Al (Fm-3m, #225) by PBE => density of states within about 0.4 eV of the Fermi level 0.422 states/eV per atom
PdPtS2Se2 (P-1, #2), neutral Se on the Pt site (site 2 of 2), 24-atom cell, from the pure elements by TPSS (remark: doubtful: it includes the strain energy of another functional's geometry) => formation energy 1.52 eV